Simulation summary

According to r²SCAN ΔSCF on r²SCAN+rVV10 geometries, a surface O atom (bonded to H and 2 Al; donating an H bond to O; 0.2 Å below the adsorbate-free surface's top heavy atom) beside reacted H2O (split into OH (on Al) and H (on O)) on bare a-Al2O3 (adsorbate coverage of 0.90 per nm²) (remark: one small patch, and a learned potential made the glass; other products may be lower) has an O 1s core ionization energy (relative to the vacuum level of the surface with no adsorbate, calibrated using one experimental peak) of 537.78 eV, an O 1s binding energy shift relative to the substrate peak of 0.91 eV, an O 1s XPS shift due to initial-state effects, measured from the substrate's own peak of 0.28 eV and a final-state term of ΔEB(O 1s) relative to the substrate peak of 0.63 eV.

At the PW6B95-D3(BJ)//ωB97X-D3(BJ) level, the vapor-phase conversion of Al(CH3)3 and OH into Al(CH2)(CH3)2 and H2O by an abstraction mechanism shows a ΔH_rxn at 298 K of -77.4 kJ mol⁻¹.

At the BEEF-vdW on rev-vdW-DF2 geometries level, an ordered monolayer of the phosphonic acid C12H27O3P (R-PO(OH)2 → RPO3H* + H*, R = dodecyl, H* on a surface anion) on bare wurtzite ZnO(10-10) (3.98 molecules/nm², 2 per cell) (remark: this kind of calculation missed its lab check; such changes were mostly too negative; a proton has passed between the heads, so the equation gives their average form) shows a ΔWF upon coating (vacuum-level offset, band bending not included) of 0.03 eV.

According to HSE06 on r²SCAN geometries, glide on (001) with slip vector 1/2[110] in cubic calcium fluoride (Fm-3m) (interplanar spacing 1.36 Å at the slip plane) (remark: not checked against measurements) has an unstable stacking-fault energy, relaxed only along the normal of 1108 mJ/m².